Q: What does LAK on r²SCAN geometries give for an O atom (bonded to 1 In, 1 Ga and 1 Zn at 1.82 to 2.12 Å) in amorphous multicomponent oxide with In, Ga and Zn cations in a mole ratio of 2:1:3 (pristine, quenched model 7) (remark: such values missed their lab check; a learned potential made the glass)?
A: The C_Q(¹⁷O) is 5.13 MHz.

Task: estimate the DFT (r2SCAN) result for Cd migration by the vacancy mechanism in HfC in Fm-3m (on C's site, paired with a vacancy of C, rich limits set by the pure elements or spontaneous vacancies, ignoring other compounds) (remark: this method missed its lab check; diffusion in real samples may be far faster).
Answer: E_a for diffusion, equilibrium c_v, Hf-rich 3.73 eV and E_a for diffusion, equilibrium c_v, C-rich 5.18 eV

Task: estimate the hybrid DFT (HSE06) result for a nearest-neighbor V(Ge)–S(Ge) pair in Ge-I (minimum-energy configuration at every charge state) (remark: the spin is unsure).
Answer: (+1/0) charge transition level above the VBM at -1.5% hydrostatic volume change 0.032 eV, (+1/0) charge transition level above the VBM at +1.5% hydrostatic volume change 0.039 eV, thermodynamic transition level +1/0 above the valence band edge for -2% biaxial strain on (001), in the most stable defect orientation 0.071 eV, ε(+1/0) − E_VBM for the lowest-energy orientation under [110] uniaxial stress at -1% strain 0.051 eV and ε(+1/0) − E_VBM for the lowest-energy orientation under [110] uniaxial stress at +1% strain 0.014 eV

Task: estimate the r²SCAN on HSE06 geometries result for the point defect Ir(i) in α-Al2O3 in R-3c (charge 0, spin 1/2, about C1 symmetry, nucleus: Al with 4 O at 1.76 to 2.01 Å and 1 Ir at 2.18 Å, 2.18 Å from the atom with the most spin) (remark: this charge is never the stable one; the isotropic part lacks core polarization).
Answer: ²⁷Al isotropic hyperfine coupling constant -55.3 MHz and ²⁷Al dipolar hyperfine coupling b (A_∥ = a_iso + 2b) -0.87 MHz

Q: What does PBEsol on r²SCAN geometries give for vacancy-mediated migration of antimony in ZrC in Fm-3m (at a C lattice site with a paired C vacancy, rich limits bounded by the pure elements or by spontaneously forming vacancies, no competing compounds included) (remark: the same calculation in r2SCAN missed its lab check; diffusion in real samples may be far faster)?
A: The E_a for diffusion, equilibrium c_v, Zr-rich is 3.17 eV and the E_a for diffusion, equilibrium c_v, C-rich is 4.14 eV.

Task: estimate the transition-state theory with Eckart tunneling on r²SCAN-D4//ωB97X-D3(BJ) result for the gas-phase reaction Hf(CH3O)(MeCp)2(CH3) + HOSiH2OSiH2OH → Hf(OSiH2OSiH2OH)(CH3O)(MeCp)2 + CH4 (path: direct proton transfer from the second OH; second reactant: a molecular model of a pair of neighbouring silanols; surface modeled: silica) (remark: not checked against measurements; overstated, as the saddle lies below the reactants).
Answer: log10 of the high-pressure-limit rate constant (cm³ molecule⁻¹ s⁻¹) at 100 °C -18.3, log10 of the high-pressure-limit rate constant (cm³ molecule⁻¹ s⁻¹) at 200 °C -18.4, log10 of the high-pressure-limit rate constant (cm³ molecule⁻¹ s⁻¹) at 300 °C -18.4 and log10 of the high-pressure-limit rate constant (cm³ molecule⁻¹ s⁻¹) at 400 °C -18.3

Task: estimate the r²SCAN on HSE06 geometries result for a nearest-neighbor Si(C)–As(Si) pair in 4H-SiC in P6_3mc (4H crystal, complex on hexagonal (h) carbon and cubic (k) silicon sites, Q = 0, electron spin 1/2, roughly Cs geometry) (remark: this charge is never the stable one).
Answer: net unpaired spin on all arsenic atoms combined 0.16 electrons, net unpaired spin on all carbon atoms combined 0.52 electrons and net unpaired spin on all silicon atoms combined 0.33 electrons

Q: What does RPBE//rev-vdW-DF2 give for the dissociation of adsorbed SiH2I2 into adsorbed SiH2I and I on Co/Si-terminated CoSi(100) with 8.5 preadsorbed Cl atoms per nm² (lateral cell area: 1.17 nm²) (remark: the surface itself rearranges; the layer rearranges into a higher form than its reference, and a lower one may exist; the saddle has no imaginary mode on a rigid slab; the barrier may be too low, as DFT didn't follow the whole path)?
A: The reverse barrier height, E_b,rev, from products at infinite separation on the surface is 0.87 eV.

Q: What does r²SCAN+rVV10 give for the reaction Ge-Ge + H2S → Ge-SH + H-Ge of one molecule with one Ge-Ge bond in non-crystalline GeSe (at one 2.5 Å bond picked for a low product and as typical, with the attacked Ge bonded to 3 Se and 1 Ge, and the leaving Ge to 4 Ge at angles of 82°, 107° and 112° to the bond, in the product) (remark: a learned potential made the glass)?
A: The Bader charge on Ge at the site of attack is 1.08 e, the Bader charge q(Ge) of the leaving atom is 0.37 e, the Bader effective charge of the S atom originating from the molecule is -0.44 e and the Bader effective charge of the H atom that undergoes transfer is -0.30 e.

Task: estimate the hybrid DFT (HSE06) result for the point defect Ca(i) in bixbyite Sc2O3 (minimum-energy geometry along the jump path) (remark: not checked against measurements).
Answer: lowest of the three principal elastic dipole components, charge +2, Fermi level pinned to the VBM (positive = lattice dilation) 16.0 eV, second-largest principal value of the elastic dipole tensor P_ij at q = +2 with the Fermi level at the valence band edge (positive sign for expansion) 16.3 eV and largest principal elastic dipole component, q = +2, Fermi level referenced to and set at the VBM (positive sign for lattice dilation) 16.3 eV

Task: estimate the r²SCAN molecular dynamics result for one impact of a neutral 15 eV Ar atom on clean Cu(111) dosed with 9.1 Cl atoms per nm² (along the surface normal, aiming point 0.1 Å from the uppermost Cu atom, trajectory missing Cl 1.6 Å above the top by 1.83 Å and Cl 1.6 Å above the top by 1.97 Å, 0 K slab, depth d > 0 below the host's highest atom, d < 0 above it) (remark: one trajectory, not a mean).
Answer: ΔE_pot at 1.3 fs -0.02 eV, ΔE_pot at 8.9 fs 0.11 eV, ΔE_pot at 16.7 fs 1.11 eV, ΔE_pot at 25 fs 4.51 eV, ΔE_pot at 31 fs 7.18 eV and ΔE_pot at 38.9 fs 7.80 eV

Q: What does PBEsol on r²SCAN geometries give for the point defect Zn(Al) in OsAl in Pm-3m (Δμ_i ≤ 0 and vacancy E_f ≥ 0 as the only bounds on the rich limits, no limits from other compounds) (remark: not checked against measurements)?
A: The solution energy of Zn under Os-rich conditions, relative to bulk Zn is 0.96 eV and the solution energy of Zn under Al-rich conditions, relative to bulk Zn is 1.67 eV.

Task: estimate the HSE06 on r²SCAN geometries result for a Ga atom (bonded to 5 O; 3.20 Å from the defect) at interstitial H (charge -1; as H on metal; nearest metals Ga at 1.6 Å, Ga at 1.7 Å, Ga at 2.7 Å, Ga at 3.1 Å and Ga at 3.1 Å) in amorphous In-Ga oxide (In:Ga = 1:5) (remark: such values missed their lab check; a learned potential made the glass; usually not the lowest form at this charge).
Answer: nuclear quadrupole coupling constant C_Q of ⁷¹Ga 15.7 MHz

Task: estimate the DD-PBE0 on HSE06 geometries result for the point defect Nb(Si) in zinc-blende SiGe (an ordered alloy, charge -1, spin 1, about Td symmetry, nucleus: Si with 4 Ge at 2.40 Å, 6.79 Å from the atom with the most spin, mean of 12 alike, the higher in isotropic coupling's size of 2 such).
Answer: Voronoi atomic spin population ρ 0.001 electrons

Task: estimate the HSE06-D3(BJ)//r²SCAN+rVV10 result for the reaction Zr(CH3COO)2* + F* + CH3COOH(g) → Zr(CH3COO)3* + HF(g) at a top Zr atom (originally bonded to 6 F; already out on the surface, 6.4 Å from its lattice site) on surface-fluorinated monoclinic ZrO2(-111) (F coverage: 18.0 atoms/nm²) (restructured surface, 1.33 nm² supercell) (remark: not checked against measurements; includes a rearrangement of the surface; the surface has many rebuilt forms, and lower ones may exist; the surface is metastable, as it has a lower form).
Answer: energy of reaction for ligand uptake -0.63 eV

Task: estimate the rev-vdW-DF2//r²SCAN+rVV10 result for the etch step *NH2 + *NH → *N + NH3(g) (NH3 forming from NH2 and a neighbouring NH; once the site has reacted with 3 HCl) on bare TiN(100) (1.16 nm² cell) (remark: not checked against measurements; a higher saddle may lie on the way; the initial surface may have a lower form; the reference surface relaxed to a lower form; the saddle covers only a later part of the step).
Answer: energy barrier 0.33 eV

Q: What does r²SCAN ΔSCF on r²SCAN+rVV10 geometries give for an Al atom (bonded to 3 C, and to O of the surface) of intact adsorbed AlEt3 on am-HfO2 with a surface F concentration of 6.7 at./nm² (surface concentration Γ = 0.84 nm⁻²) (remark: its lab check passed, but had no case like this; one small patch, and a learned potential made the glass; the surface is metastable, as it has a lower form; its calibration, in a metal, may not carry over)?
A: The binding energy E_b of the aluminum 2p3/2 level with respect to the vacuum level of the surface without adsorbates (calibrated to one measured line) is 78.09 eV.

Task: estimate the ωB97M-V//ωB97X-D3(BJ) result for the gas-phase dissociation Hf(OMe)4(PMe3)⁺ → Hf(OMe)3(PMe3)⁺ + OCH3 (remark: not checked against measurements).
Answer: dissociation energy D_0 1.52 eV

Q: What does hybrid DFT (HSE06) give for Be on Ga's site next to a vacancy of As in zinc-blende GaAs in F-43m (net spin 0 μB at charge +2 and 1 μB at charge +1) (remark: one charge is never the lowest (negative U); such values missed their lab check)?
A: The E_rel (q = +2, from the q = +1 geometry) is 0.50 eV, the Huang–Rhys factor on the q = +2 potential energy surface, starting from the q = +1 structure is 39, the accepting-mode phonon energy ħΩ for charge state +2, along the +2/+1 configuration coordinate is 12 meV, the E_rel (q = +1, from the q = +2 geometry) is 0.36 eV, the Huang–Rhys factor on the q = +1 potential energy surface, starting from the q = +2 structure is 31 and the accepting-mode phonon energy ħΩ for charge state +1, along the +2/+1 configuration coordinate is 11 meV.

Task: estimate the hybrid DFT (HSE06) result for an Al vacancy near the interface of Si3N4 on polar Al0.25Ga0.75N surfaces (1.4 Å inside Al0.25Ga0.75N from its N-polar (000-1) interface with Si3N4 (interface 2), bonded to 4 N) (remark: one site in one model; a metastable level; includes a wider rearrangement of the stack; a broken-symmetry spin state; this method missed its lab check).
Answer: Fermi level above the amorphous Si3N4 VBM at which charge states 0 and -1 have equal formation energy 1.40 eV and separation between the amorphous Si3N4 conduction-band edge and the 0/-1 trap level, E_C − E_t 3.05 eV

Task: estimate the HSE06 on r²SCAN+rVV10 geometries result for monoclinic (P21/c) Hf0.5Zr0.5O2 with Ba on 6.25% of the cation sites and compensating vacancies on 3.12% of the O sites (clamped to the polar phase's (001) plane at 0% biaxial strain, in its own lowest orientation, one quasi-random Hf15Zr15Ba2O62 cell) (remark: not checked against measurements).
Answer: offset of the highest occupied level from that of the polar Pca2_1 film, aligned at the anions -0.05 eV and anion-aligned conduction band edge, with the polar Pca21 film's conduction band edge as zero 0.08 eV

Task: estimate the r²SCAN+rVV10 on rev-vdW-DF2 geometries result for an ordered monolayer of the phosphonic acid C8H19O3P (R-PO(OH)2 → RPO3H* + ½ H2, R = octyl) on pristine Ti(0001) (4.49 × 10¹⁴ molecules/cm², 1 per cell) (remark: not checked against measurements; r2SCAN+rVV10's magnetism here may be an artefact; without spin, though the layer may be magnetic).
Answer: grafting energy per molecule from the vapour onto the ungrafted surface (favourable when negative) -4.80 eV

Q: What does ωB97M-V/C-PCM//B3LYP-D4 give for HCl-induced Sc–O bond scission in Sc(OH)2(H2O)-OSi(OH)3 (a cluster representing scandium silicate) in water (reactants plus 3 explicit H2O, preformed etchant complex conc. 1 M, incoming group attaches to the metal first) (remark: this method missed its lab check; includes the metal's uptake of water; the metal may hold too few waters; forms with a further bridge, which can be much lower, were left out)?
A: The free energy of the product complex with respect to the isolated reactants at 25 °C is -94.9 kJ/mol.

Task: estimate the DFT (r2SCAN) result for an O atom (bonded to 2 In, 1 Ga and 1 Zn; 3.68 Å from the defect) at an O vacancy holding two H (charge +2; as one H on metal and a hydroxyl; the missing O was bonded to 2 In and 2 Ga; nearest metals Ga at 1.7 Å, In at 2.3 Å, In at 2.4 Å, Ga at 2.6 Å and In at 3.5 Å) in amorphous multicomponent oxide with In, Ga and Zn cations in a mole ratio of 3:2:1 (remark: not checked against measurements; a learned potential made the glass; without the cell's charged background, about 0.2 eV higher per unit of positive charge; with the core hole its sign may differ).
Answer: initial-state chemical shift of the O 1s binding energy from its mean in the defect-free film 0.50 eV and initial-state ΔBE(O 1s) vs. the same atom without the defect 0.49 eV